DFT results

* amorphous InGaZnO4 of low density (5.53 g/cm³), In atom (with a share of the trapped electrons; neighbours O at 2.09, 2.11, 2.23 and 2.39 Å; nearest metal In at 2.87 Å; 3.2 Å from the defect) at interstitial H (charge -1; as a hydroxyl; nearest metals Ga at 2.3 Å, Zn at 2.6 Å, In at 2.8 Å, In at 2.8 Å and Zn at 2.9 Å): LAK on r2SCAN geometries (remark: such values missed their lab check, which had only other elements; a learned potential made the glass; it may ionize in a larger cell; metals trap two of the electrons, and in HSE06 such forms are almost never as stable as charge +1; includes a lasting rearrangement of the glass) quadrupole coupling C_Q of ¹¹⁵In 333 MHz, field-gradient asymmetry η 0.75